Simulation summary

Compound; Space group; System; Method; Remark; Electron effective mass m* [mₑ]; lab value
ordered OsAl1.5Ga0.5; C2; -; DFT (PBEsol); -; 0.54; -
YIn3AlN5; Imm2; -; mBJ; -; 0.22; -
InGa5P2As4; Pm; +1.2% biaxial strain in the (001) plane; DFT (PBEsol); -; 0.03; -
Tl2Al2SeS3; C2/m; -; DFT (PBEsol); -; 0.79; -
CdZnGeSe4; I-4; -; DFT (r2SCAN); -; 0.16; -
C6H14N8NiO2; P21/c; at 2 GPa; SCAN; -; 1.58; -
BaGa4O7; Pmn2_1; +0.5% biaxial strain parallel to (001); DFT (PBEsol); -; 0.33; -
MgZn6S6Se; R3m; P = 0.5 GPa; DFT (r2SCAN); -; 0.19; -
C11H24Cl6Ga2Te2; P-1; at 1 GPa; r²SCAN+D3(BJ); doubtful; 2.52; -
CTe2; Pbcn; P = 1.5 GPa; r²SCAN+D3(BJ); -; 0.48; -
InScZnO4; R3m; -; DFT (r2SCAN); -; 0.28; -
Li2SiSeO6; R3; on the lattice of Li2SiTeO6; DFT (r2SCAN); -; 0.75; -
KGeP; R3m; -; DFT (PBEsol); -; 0.31; -
BaPdS2; Cmcm; -; TASK; -; 0.68; -
LuScCu2O2Se2; P4mm; -4.5% uniaxial strain along [110]; LDA+U; -; 1.00; -
Nb2MoO8; Cmm2; at the lattice parameters of V2MoO8; DFT (PBEsol); -; 0.75; -
AuTaBr6; R-3; P = 4 GPa; hybrid DFT (HSE06); -; 0.77; -
Al6Te2Se3S; P3m1; +2% biaxial strain parallel to (0001); PBEsol+D3; -; 0.44; -
BeCd3Te3S; R3m; -; DFT (r2SCAN); -; 0.15; -
Mg2PbHg4S7; R3m; -; DFT (r2SCAN); -; 0.13; -
Ba2PbAsBi; Cmc2_1; -; DFT (r2SCAN); doubtful: the gap is so narrow that the bands may be inverted; 1.00; -
AcCuTeO6; P312; -; rSCAN; -; 1.43; -
Rb2Pt3S4; Fmmm; -3% biaxial strain in the (001) plane, other dimensions held; DFT-LDA; -; 0.75; -
GaAl2As3; P3m1; -; WC; -; 0.08; -
C7BrF4N; Pna2_1; P = 1 GPa; HSE06+D3; -; 2.83; -
tetragonal WO3; P4/ncc; [100] axis strained by +3.6%, remaining dimensions unchanged; DFT (PBEsol); doubtful; 0.24; unstrained WO3 (P21/c): electron mass = 0.9 m_e (298 K, approximate value)
YbI2; Pnma; on the lattice of EuI2; MGGAC; -; 0.51; -
GaS; R-3m; -; HSE06+D3; -; 0.52; -
C18H16Cl2N4Pd; P-1; P = 1 GPa; EV93; doubtful; 9.12; -
BaZrHf2O7; C2; -; DFT-LDA; doubtful; 0.89; -
MgAgAs-type TiPtGe; -; (110)-plane biaxial strain: +2.4%, cell clamped out of plane; TASK; doubtful; 0.58; -
WMo3S7Te; Pm; -; rev-vdW-DF2; doubtful; 0.67; -